Computed values

antiperovskite Cr3GaN; LDA; density of states within about 0.2 eV of the Fermi level: 0.954 states/eV per atom; shear modulus (Hill average): 132.1 GPa; Young's modulus (Hill average): 343.2 GPa; elastic constant C11: 561.9 GPa; elastic constant C12: 146.6 GPa; elastic constant C44: 96.74 GPa